Computed values

Within r²SCAN, the interstitial-substitutional N-S pair (S on the Cu site) in Cu (No. 225) (108-site cell, 2.74 Å separation, no common host neighbours, N with 5 Cu neighbours) is found to have a change in total relaxation volume on association of the two defects of 2.7 Å3, a largest shift in position of any host atom of 0.32 Å, a Bader charge on N of -1.12 e, a closest N-Cu contact of 1.84 Å, a Bader charge on S of -0.70 e and a closest S-Cu contact of 2.24 Å. Within r²SCAN, Cu on one Al site paired with S displaced from the center of a second, vacant Al site in Al (No. 225) (separated by 5.08 Å, their lattice sites by 4.88 Å, no host atom adjacent to both, 3 Al around S, 108-site supercell) is found to have a change in total relaxation volume on association of the two defects of 1.0 Å3, a largest shift in position of any host atom of 0.13 Å, a Bader charge on Cu of -0.84 e, a closest Cu-Al contact of 2.72 Å, an off-center displacement of Cu of 0.08 Å and a Bader charge on S of -1.79 e.